DFT results

According to DFT (r2SCAN), Na4CeDy3S8 (sodium cerium dysprosium sulfide) (R-3m, rhombohedral) has a net magnetisation (Dy-4f moments not included) of 1 μB per formula unit and a magnetisation without the dysprosium 4f contribution of 0.031 T.